DFT results

monoclinic AlCu2Ni (space group P2/m), under biaxial strain of +3.6% in the (010) plane by optB88-vdW -> cell volume per atom 12.6 Å^3/atom
monoclinic ordered W0.25Mo0.75SSe (space group Pm), under biaxial strain of +2% in the (001) plane by GFN1-xTB (tight binding) (remark: doubtful: it relaxed to a cell whose proportions differ from the given one's by over 8%) -> cell volume per atom 19.2 Å^3/atom
L21 AlFeCo2 by CHGNet 0.3.0 (machine-learned potential) -> cell volume per atom 11.6 Å^3/atom
Li2NbBiO6 (space group R3), +1.2% biaxial strain in the (0001) plane by MACE-MPA-0 (machine-learned potential) -> cell volume per atom 12.7 Å^3/atom